{"formula": "Ba4Pt2ZnCuSb4", "sg": "Imm2", "case": "-3% uniaxial strain along [001], other dimensions held", "xc": "r2SCAN meta-GGA", "remark": "without LO-TO splitting", "highest Γ-point phonon frequency [1/cm]": 201}